Within r²SCAN with HSE06 band edges, a B interstitial (B_i) in HfZrO4 (No. 65) (remark: a lower state may be missing) is found to have a zero-phonon line energy E_ZPL for capture of a hole by the defect with charge -3 of 4.39 eV, a reorganization energy for hole capture by the q = -3 defect of 0.95 eV, a mean phonon energy ħω for hole capture at q = -3 of 59 meV, a lower bound on the HR factor for hole capture at charge -3 of 16.0, a classical hole capture barrier (q = -3) of 3.13 eV and a FWHM at 300 K of the luminescence from hole capture by a centre of charge -3 of 0.62 eV. Within DD-RSH-CAM, a B interstitial (B_i) in monoclinic As2Se3 (No. 14) (remark: a lower state may be missing; this method missed its lab check on levels) is found to have a zero-phonon line energy E_ZPL for capture of a hole by the defect with charge 0 of 1.16 eV, a reorganization energy for hole capture by the q = 0 defect of 0.52 eV, a mean phonon energy ħω for hole capture at q = 0 of 13 meV, a lower bound on the HR factor for hole capture at charge 0 of 41.0, a classical hole capture barrier (q = 0) of 0.20 eV and a peak emission energy Eem for hole capture at charge 0 (if radiative) of 0.65 eV. Within r²SCAN with HSE06 band edges, B-site Fe (Fe_B) in c-BN (remark: this method missed its lab check on levels) is found to have a zero-phonon line energy E_ZPL for capture of a hole by the defect with charge -1 of 3.57 eV, a reorganization energy for hole capture by the q = -1 defect of 0.40 eV, a mean phonon energy ħω for hole capture at q = -1 of 138 meV, a lower bound on the HR factor for hole capture at charge -1 of 2.9, a classical hole capture barrier (q = -1) of 6.33 eV and a FWHM at 300 K of the luminescence from hole capture by a centre of charge -1 of 0.55 eV. Within hybrid DFT (HSE06), a Ta interstitial (Ta_i) in CdI2-type HfS2 (remark: a lower state may be missing; a less sure level; this method missed its lab check on levels) is found to have a zero-phonon line energy E_ZPL for capture of a hole by the defect with charge +2 of 1.11 eV. Within r²SCAN with HSE06 band edges, Hf-site Mn (Mn_Hf) in monoclinic HfO2 (remark: this method missed its lab check on levels) is found to have a zero-phonon line energy E_ZPL for capture of a hole by the defect with charge -2 of 3.00 eV, a reorganization energy for hole capture by the q = -2 defect of 1.08 eV, a mean phonon energy ħω for hole capture at q = -2 of 56 meV, a lower bound on the HR factor for hole capture at charge -2 of 19.4, a classical hole capture barrier (q = -2) of 0.85 eV and a FWHM at 300 K of the luminescence from hole capture by a centre of charge -2 of 0.65 eV. A Ru interstitial (Ru_i) in In4AsP3 (No. 215) (alloy with an ordered atomic arrangement) was studied in DD-RSH-CAM (remark: a lower state may be missing; this method missed its lab check on levels), where its zero-phonon line energy E_ZPL for capture of a hole by the defect with charge 0 equals 0.94 eV, its reorganization energy for hole capture by the q = 0 defect equals 0.30 eV, its mean phonon energy ħω for hole capture at q = 0 equals 16 meV, its lower bound on the HR factor for hole capture at charge 0 equals 19.0, its classical hole capture barrier (q = 0) equals 0.35 eV and its peak emission energy Eem for hole capture at charge 0 (if radiative) equals 0.64 eV. Within hybrid DFT (HSE06), interstitial Fe in ZnInGaO4 (R3m) (remark: a lower state may be missing; the guest may have taken a host atom's site; this method missed its lab check on levels) is found to have a zero-phonon line energy E_ZPL for capture of a hole by the defect with charge +2 of 1.94 eV and a reorganization energy for hole capture by the q = +2 defect of 1.68 eV. Within DD-RSH-CAM, In-site Sb (Sb_In) in InAl7N8 (No. 8) (alloy with an ordered atomic arrangement) (remark: a charge may not be stable) is found to have a zero-phonon line energy E_ZPL for capture of a hole by the defect with charge +1 of 3.80 eV, a reorganization energy for hole capture by the q = +1 defect of 1.14 eV, a mean phonon energy ħω for hole capture at q = +1 of 73 meV, a lower bound on the HR factor for hole capture at charge +1 of 15.5, a classical hole capture barrier (q = +1) of 1.56 eV and a peak emission energy Eem for hole capture at charge +1 (if radiative) of 2.66 eV. An As interstitial (As_i) in MgO was studied in r²SCAN with HSE06 band edges (remark: a lower state may be missing), where its zero-phonon line for electron capture in charge state +2 equals 3.34 eV, its lattice reorganization energy λ (e⁻ capture, initial q = +2) equals 1.89 eV, its average phonon energy for electron capture in charge state +2 equals 73 meV, its S (Huang–Rhys, lower bound) for e⁻ capture at q = +2 equals 25.8, its classical CC-diagram barrier to nonradiative electron trapping by a defect of charge +2 equals 0.28 eV and its 300 K emission peak width (FWHM) for capture of a CBM electron by the +2 charge state equals 0.93 eV. Within hybrid DFT (HSE06), W on Al's site in YAG (Y3Al5O12) (Ia-3d) (on the 16a site with 6 O neighbours at a mean 1.92 Å) is found to have a zero-phonon line energy E_ZPL for capture of a hole by the defect with charge +1 of 3.40 eV, a reorganization energy for hole capture by the q = +1 defect of 1.05 eV, a mean phonon energy ħω for hole capture at q = +1 of 85 meV, a lower bound on the HR factor for hole capture at charge +1 of 12.3, a classical hole capture barrier (q = +1) of 1.31 eV and a peak emission energy Eem for hole capture at charge +1 (if radiative) of 2.35 eV. Within r²SCAN with HSE06 band edges, interstitial Mo in GaAl7N8 (Cm) (an ordered alloy) (remark: a lower state may be missing; an unsure finite-size correction) is found to have a zero-phonon line energy E_ZPL for capture of a hole by the defect with charge +1 of 2.75 eV, a reorganization energy for hole capture by the q = +1 defect of 0.64 eV, a mean phonon energy ħω for hole capture at q = +1 of 85 meV, a lower bound on the HR factor for hole capture at charge +1 of 7.5, a classical hole capture barrier (q = +1) of 1.75 eV and a FWHM at 300 K of the luminescence from hole capture by a centre of charge +1 of 0.57 eV. Within hybrid DFT (HSE06), Si-site K (K_Si) in 4H-SiC (No. 186) (lattice site of multiplicity 2 and Wyckoff letter a, bonded to 4 C, bond lengths averaging 1.88 Å) is found to have a zero-phonon line for electron capture in charge state 0 of 1.60 eV, a lattice reorganization energy λ (e⁻ capture, initial q = 0) of 0.45 eV, an average phonon energy for electron capture in charge state 0 of 69 meV, a S (Huang–Rhys, lower bound) for e⁻ capture at q = 0 of 6.5, a classical CC-diagram barrier to nonradiative electron trapping by a defect of charge 0 of 0.73 eV and a vertical emission energy for radiative electron capture by the 0 state of 1.15 eV. Within DD-RSH-CAM, O-site H (H_O) in α-quartz GeO2 (remark: a charge may not be stable; this method missed its lab check on levels) is found to have a zero-phonon line energy E_ZPL for capture of a hole by the defect with charge 0 of 6.51 eV, a reorganization energy for hole capture by the q = 0 defect of 2.11 eV, a mean phonon energy ħω for hole capture at q = 0 of 55 meV, a classical hole capture barrier (q = 0) of 2.30 eV, a peak emission energy Eem for hole capture at charge 0 (if radiative) of 4.40 eV and a FWHM at 300 K of the luminescence from hole capture by a centre of charge 0 of 0.90 eV. Mo-site As (As_Mo) in 3R-MoS2 was studied in DD-RSH-CAM (remark: this method missed its lab check on levels), where its zero-phonon line for electron capture in charge state 0 equals 1.21 eV, its lattice reorganization energy λ (e⁻ capture, initial q = 0) equals 0.06 eV, its vertical emission energy for radiative electron capture by the 0 state equals 1.15 eV and its 300 K emission peak width (FWHM) for capture of a CBM electron by the 0 charge state equals 0.13 eV. W-site Sb (Sb_W) in 2H-WSe2 (No. 194) was studied in hybrid DFT (HSE06) (remark: this method missed its lab check on levels), where its zero-phonon line for electron capture in charge state 0 equals 0.98 eV, its lattice reorganization energy λ (e⁻ capture, initial q = 0) equals 0.04 eV, its vertical emission energy for radiative electron capture by the 0 state equals 0.93 eV and its 300 K emission peak width (FWHM) for capture of a CBM electron by the 0 charge state equals 0.11 eV. Within DD-RSH-CAM, Zr-site Be (Be_Zr) in t-ZrO2 is found to have a zero-phonon line for electron capture in charge state +4 of 4.85 eV, a lattice reorganization energy λ (e⁻ capture, initial q = +4) of 1.78 eV, an average phonon energy for electron capture in charge state +4 of 125 meV, a classical CC-diagram barrier to nonradiative electron trapping by a defect of charge +4 of 1.32 eV, a vertical emission energy for radiative electron capture by the +4 state of 3.07 eV and a 300 K emission peak width (FWHM) for capture of a CBM electron by the +4 charge state of 1.12 eV. Within DD-RSH-CAM, Al-site Ru (Ru_Al) in AlN is found to have a zero-phonon line energy E_ZPL for capture of a hole by the defect with charge 0 of 3.23 eV, a reorganization energy for hole capture by the q = 0 defect of 0.80 eV, a mean phonon energy ħω for hole capture at q = 0 of 83 meV, a lower bound on the HR factor for hole capture at charge 0 of 9.6, a classical hole capture barrier (q = 0) of 1.84 eV and a peak emission energy Eem for hole capture at charge 0 (if radiative) of 2.43 eV. Ti-site Ru (Ru_Ti) in anatase (TiO2) was studied in DD-RSH-CAM, where its zero-phonon line energy E_ZPL for capture of a hole by the defect with charge 0 equals 2.68 eV, its reorganization energy for hole capture by the q = 0 defect equals 0.83 eV, its mean phonon energy ħω for hole capture at q = 0 equals 91 meV, its lower bound on the HR factor for hole capture at charge 0 equals 9.1, its classical hole capture barrier (q = 0) equals 1.02 eV and its peak emission energy Eem for hole capture at charge 0 (if radiative) equals 1.84 eV. Ga-site Mo (Mo_Ga) in GaAs was studied in hybrid DFT (HSE06), where its zero-phonon line energy E_ZPL for capture of a hole by the defect with charge 0 equals 0.86 eV, its reorganization energy for hole capture by the q = 0 defect equals 0.25 eV, its mean phonon energy ħω for hole capture at q = 0 equals 22 meV, its lower bound on the HR factor for hole capture at charge 0 equals 11.5, its classical hole capture barrier (q = 0) equals 0.37 eV and its peak emission energy Eem for hole capture at charge 0 (if radiative) equals 0.61 eV. O-site Cl (Cl_O) in ferroelectric LiTaO3 (No. 161) was studied in DD-RSH-CAM (remark: this method missed its lab check on levels), where its zero-phonon line energy E_ZPL for capture of a hole by the defect with charge 0 equals 5.87 eV, its reorganization energy for hole capture by the q = 0 defect equals 1.07 eV, its mean phonon energy ħω for hole capture at q = 0 equals 88 meV, its lower bound on the HR factor for hole capture at charge 0 equals 12.2, its classical hole capture barrier (q = 0) equals 5.40 eV and its peak emission energy Eem for hole capture at charge 0 (if radiative) equals 4.80 eV. Within DD-RSH-CAM, a Si interstitial (Si_i) in diamond (C) (remark: a lower state may be missing; not converged with the cell's size; this method missed its lab check on levels) is found to have a zero-phonon line energy E_ZPL for capture of a hole by the defect with charge -1 of 3.11 eV, a reorganization energy for hole capture by the q = -1 defect of 0.20 eV, a mean phonon energy ħω for hole capture at q = -1 of 135 meV, a lower bound on the HR factor for hole capture at charge -1 of 1.5, a classical hole capture barrier (q = -1) of 10.45 eV and a peak emission energy Eem for hole capture at charge -1 (if radiative) of 2.91 eV. Within hybrid DFT (HSE06), interstitial Mo in zinc-blende GaP (F-43m) (remark: a lower state may be missing; this method missed its lab check on levels) is found to have a zero-phonon line for electron capture in charge state +1 of 1.25 eV, a lattice reorganization energy λ (e⁻ capture, initial q = +1) of 0.16 eV, an average phonon energy for electron capture in charge state +1 of 29 meV, a S (Huang–Rhys, lower bound) for e⁻ capture at q = +1 of 5.6, a classical CC-diagram barrier to nonradiative electron trapping by a defect of charge +1 of 1.80 eV and a vertical emission energy for radiative electron capture by the +1 state of 1.09 eV. Within DD-RSH-CAM, Ir on Ga's site in beta-Ga2O3 (C2/m) (on the 4i site with 6 O neighbours at a mean 2.00 Å) is found to have a zero-phonon line energy E_ZPL for capture of a hole by the defect with charge 0 of 3.18 eV, a reorganization energy for hole capture by the q = 0 defect of 0.79 eV, a mean phonon energy ħω for hole capture at q = 0 of 81 meV, a lower bound on the HR factor for hole capture at charge 0 of 9.7, a classical hole capture barrier (q = 0) of 1.81 eV and a peak emission energy Eem for hole capture at charge 0 (if radiative) of 2.39 eV. Within DD-RSH-CAM, Co on Al's site in alpha-Al2O3 (R-3c) (remark: this method missed its lab check on levels) is found to have a zero-phonon line for electron capture in charge state 0 of 5.94 eV, a lattice reorganization energy λ (e⁻ capture, initial q = 0) of 1.33 eV, an average phonon energy for electron capture in charge state 0 of 92 meV, a S (Huang–Rhys, lower bound) for e⁻ capture at q = 0 of 14.4, a classical CC-diagram barrier to nonradiative electron trapping by a defect of charge 0 of 4.01 eV and a vertical emission energy for radiative electron capture by the 0 state of 4.61 eV.